Calculated properties

Compound, Space group, Case, experiment, Method, Remark, Result
Np, P4/nmm, -, -, r2SCAN meta-GGA, without LO-TO splitting, highest optical phonon frequency at Γ 151 1/cm
Ti3VB4, #8, "+1.5% uniaxial deformation along [100], cell otherwise fixed", -, r2SCAN meta-GGA, -, electronic density of states near the Fermi level (within about 0.2 eV) 0.451 states/eV per atom; strain energy 2.961 meV per atom; uniaxial stress (tension positive) 6.456 GPa
Sr2AsF, #166, -, -, HISS, -, theoretical smallest valence-to-conduction band gap at the same k-point 2.077 eV
K4Mg2SnSi, #38, -, -, PBEsol+D3(BJ), -, atomic volume 33.5 Å3/atom
Zr3Pt2NiGe3, #156, -, -, HSEsol+SOC, -, theoretical smallest valence-to-conduction band gap at the same k-point 1.708 eV; orientationally averaged effective hole mass (harmonic average) 0.478 m_0
RbAgSiCl6, #149, -, -, HSE06 hybrid DFT, -, theoretical smallest valence-to-conduction band gap at the same k-point 4.298 eV
ScTaCoSi2, #12, -, -, DFT (PBEsol), -, atomic volume 14.5 Å3/atom
Li8SnSiO8, #38, -, -, r2SCAN meta-GGA, -, atomic volume 9.7 Å3/atom
Mg3Sc2O6, #160, fixed Mg3Ga2O6 cell, -, optPBE-vdW, -, orientationally averaged effective hole mass (harmonic average) 1.322 m_0
Y2CrNiGe4, #38, -, -, DFT (PBEsol), not the ground state, total magnetic moment per atom 0.40 μB/atom
InAl3PAs3, #25, "ε_[001] = -2.4%, uniaxial", -, GLLB-SC, -, theoretical smallest valence-to-conduction band gap at the same k-point 2.326 eV
Pb2ZnS3, Immm, -, -, r2SCAN meta-GGA, -, formation energy from the elements -0.60 eV/atom
Hf4ZrSe5Te5, #156, -, -, HSE06 hybrid DFT, -, electronic density of states near the Fermi level (within about 0.4 eV) 0.141 states/eV per atom
Li5PS4Cl2, Amm2, -, -, DFT (PBEsol), doubtful: a label or description may not fit the structure that was computed, mean radius of the first coordination shell around the lithium site 2.431 Å
BaAl2GeO6, #148, -, -, SevenNet-l3i5 (machine-learned potential), -, single-crystal elastic constant C44 19.97 GPa; Poisson's ratio (Voigt–Reuss–Hill average) 0.294
carbon dioxide (CO2), #60, -, -, EV93, -, theoretical VBM–CBM gap 6.92 eV
InSH, P-6m2, -, -, r2SCAN meta-GGA, -, electronic density of states near the Fermi level (within about 0.2 eV) 0.265 states/eV per atom; ⟨vF⟩ 5.191 10⁵ m/s; single-crystal elastic constant C11 112.7 GPa; single-crystal elastic constant C12 106.2 GPa; single-crystal elastic constant C13 48.85 GPa; single-crystal elastic constant C33 176.5 GPa
Al2GaPAs2, #44, -, -, r²SCAN+D4, doubtful: the differences between the cells may be largely numerical noise or rounding, conduction-band effective mass 0.33 m_0
In8As7Sb, #146, "+3% uniaxial deformation along [11-20], cell otherwise fixed", -, PBEsol+D3, -, theoretical VBM–CBM gap 0.00 eV
C8H8OS2, #2, -, -, vdW-DF-cx, doubtful: the cell may not be fully relaxed, theoretical smallest valence-to-conduction band gap at the same k-point 2.045 eV
Hf2Nb3Te4, #8, strained +1.2% in shear between [001] and [010], -, HISS, -, theoretical VBM–CBM gap 0.00 eV
ε-tantalum nitride, #189, "ε_[1-100] = +3%, uniaxial", "unstrained TaN (ε, hexagonal, P-62m): band gap = 0 eV (a metal, no gap)", MS2, -, theoretical VBM–CBM gap 0.00 eV
Rh2Al3, #139, -, -, PET-OMAD-S (machine-learned potential), -, atomic volume 13.6 Å3/atom
Fe2Pd7, #162, -, -, EAM (force field), without LO-TO splitting, highest optical phonon frequency at Γ 217 1/cm